At the r²SCAN+rVV10 level, C18H13BrO2S (space group P21) shows a principal EFG component Vzz at the S site of 15.9 ×10²¹ V/m², a ηQ(S) of 0.49, a S quadrupolar coupling constant CQ (absolute value) of 26.7 MHz, a highest nuclear quadrupole resonance frequency of sulfur of 13.9 MHz, a principal EFG component Vzz at the Br site of 76.3 ×10²¹ V/m² and a ηQ(Br) of 0.11.